ZrC/InGaP2(001) interface
functional: DFT-r2SCAN
interface energy: 0.08 J/m²